Calculated properties

Crystal	Symmetry	Case	Method	Remark	Result	experiment
Sn4SSe2Te	P4mm	-	DFT (PBEsol)	-	density 6.039 g/cm³; mean distance to the nearest neighbour 2.848 Å; lattice constant a 4.245 Å; lattice constant c 12.09 Å; mean distance from the Sn site to its first shell of neighbours 2.994 Å	-
tetragonal CuF2NaPb2S2	P-4m2, tetragonal	-	SevenNet-0 (machine-learned potential)	-	lowest optical phonon at the zone centre (negative if imaginary) -127.9 cm⁻¹	-
monoclinic CuHg2InS4	Cm, monoclinic	-	DFT (r2SCAN)	-	energy of formation -0.4 eV per atom	-
trigonal As4BIn5Sb2	P3m1, trigonal	-	PET-OMAD-S (machine-learned potential)	-	lowest optical phonon at the zone centre (negative if imaginary) 22.79 cm⁻¹	-
tetragonal F2I4Na2Pb	I4/mmm, tetragonal	-	DFT (r2SCAN)	-	hole mass (harmonic mean over directions) 0.784 m_e	-
tetragonal Al4Bi3Sb	I4mm, tetragonal	-	DFT (r2SCAN)	doubtful: it relaxed to a cell whose proportions differ from the given one's by over 8%	volume 30 Å³ per atom	-
α-PbO2-type tin dioxide	-	under biaxial strain of -1.5% in the (100) plane	HSE06+BSE	-	reflectance at 589 nm 12.47 %; refractive index at 589 nm 2.092	unstrained SnO2 (P42/mnm): refractive index 2 (mean index)
monoclinic Br6MnRu	C2/m, monoclinic	-	hybrid DFT (HSE06)	-	net moment 0.9 μB per atom	-